Calculated properties

1. C2N2O6S2 (C2/c, #15), at a pressure of 3 GPa: HISS me* 2.97 m_e
2. Co3Rh5 (P4/mmm): r2SCAN DOS near EF (about ±0.2 eV) 1.057 states/eV per atom, spin polarisation near the Fermi level -28.79 %, maximum local spin moment 2.233 Bohr magnetons
3. FePS4 (C2/m, #12): r2SCAN+rVV10 formation energy per atom -0.41 eV/atom
4. Ni2Ca3O6 (R-3c, #167): r2SCAN formation energy per atom -2.31 eV/atom
5. PdCs2Se2 (Immm, #71): r2SCAN volumetric mass density 5.375 g/cc, mean nearest-neighbor separation 2.978 Å, a 3.862 Å, b-axis lattice constant 7.900 Å, lattice parameter c 10.74 Å, average of the 17 shortest interatomic distances from the Cs site 4.042 Å
6. ordered Mg0.5Zn0.5Se (P-6m2, #187), uniaxially strained by +3% along [0001]: PBEsol mean atomic volume 23.6 Å³ per atom
7. TaHf3S2Te5Se (Pm, #6): r2SCAN calculated E_gap 0.00 eV
8. ordered In0.5Al0.5P0.75Sb0.25 (R3m, #160), (11-20) in-plane biaxial strain of -1%: r2SCAN a 4.092 Å, lattice parameter c 40.54 Å, volumetric mass density 4.188 g/cc, mean nearest-neighbor separation 2.465 Å, shortest center-to-vertex distance in the P coordination polyhedron 2.345 Å, d_max from P to its first coordination shell 2.555 Å
9. AuRbCs4O2Se (P4/mmm, #123): rSCAN (remark: doubtful) harmonic average of the effective mass of holes over crystal directions 1.793 m_e
10. SnTi2Ba2O8 (C2/m, #12): HSE06 formation energy per atom -2.82 eV/atom
11. RuRbO3 (P21/c, #14): PBEsol (remark: not the ground state; doubtful) calculated E_gap 0.00 eV
12. PbHgNaSb (F-43m, #216): RPA@r2SCAN formation energy per atom -0.21 eV/atom
13. TaSSe (R3m, #160): WC DOS near EF (about ±0.2 eV) 0.776 states/eV per atom, avg. Fermi velocity vF 2.668 10⁵ m/s
14. LaAg6Si2 (P4/mmm): SCAN+rVV10 formation energy per atom -0.25 eV/atom
15. Ti6C2O (P42/mnm): CHGNet 0.3.0 (machine-learned potential) (remark: without LO-TO splitting) highest Γ-point phonon frequency 518 1/cm
16. SrCu2O3 (Pmmn), at 5 GPa: PBEsol a 3.887 Å, b-axis lattice constant 11.38 Å, lattice parameter c 3.368 Å, volumetric mass density 5.856 g/cc, mean nearest-neighbor separation 1.990 Å, shortest center-to-vertex distance in the Sr coordination polyhedron 2.567 Å
17. Al2CoIr (P4/mmm, #123), (001) in-plane biaxial strain of +3%: WC net spin moment 0.08 Bohr magnetons per atom
18. Co2Cr (Pnma, #62), at the lattice parameters of CrRh2: r2SCAN (remark: doubtful: the cells may be in different spin or electronic states, so their differences needn't come from the stated change) DOS near EF (about ±0.4 eV) 1.226 states/eV per atom
19. Ni5Ti (P63/mmc, #194): PET-OMat-S (machine-learned potential) bulk elastic modulus 186 GPa
20. 2H-TaTe2 (P63/mmc, #194): r2SCAN+D3(BJ) volumetric mass density 8.811 g/cc, mean nearest-neighbor separation 2.792 Å, a 3.679 Å, lattice parameter c 14.03 Å, shortest interatomic distance involving Ta 2.792 Å; vs experimental value: TaTe2 (monoclinic, C2/m): density = 9.4 g/cm³ (298 K)
21. Al4In2Sb3As3 (P3m1, #156): HSE06 calculated minimum direct energy gap 0.330 eV
22. C8H7SbTe2 (P21, #4), (001) in-plane biaxial strain of -1%: r2SCAN+D3(BJ) mean atomic volume 13.9 Å³ per atom
23. In4BP5 (I-4m2): LAK formation energy per atom -0.19 eV/atom
24. SnNi2Sb (P-6m2, #187), (11-20) in-plane biaxial strain of +1.5%: PBEsol DOS near EF (about ±0.2 eV) 0.506 states/eV per atom, avg. Fermi velocity vF 6.363 10⁵ m/s, elastic strain energy 4.224 meV atom⁻¹, average in-plane stress (σxx + σyy)/2 (tensile > 0) 2.590 GPa